With DLPNO-CCSD(T)/CBS//B3LYP-D4 plus ωB97M-V/SMD solvation, we obtain for the aqueous-phase conversion of Si(OH)3(OB(OH)2) and H3PO4 into P(O)(OH)2(OB(OH)2) and Si(OH)4 (1 molar in pure water, molecules treated as undissociated, explicit solvent omitted) (remark: checked against only a few measurements) a G(products) − G(reactants) at 25 °C of 6.7 kJ/mol.
With ωB97M-V/SMD//B3LYP-D4, we obtain for the aqueous reaction H2O2 + [Si(OH)3(OAl(OH)3)]⁻ → [Al(OH)3(OOH)]⁻ + Si(OH)4 (undissociated molecules at 1 mol/L in pure water, no explicit solvent) (remark: checked against only a few measurements) a G(products) − G(reactants) at 25 °C of 28.8 kJ/mol and a ΔrE (electronic) of 41.0 kJ/mol.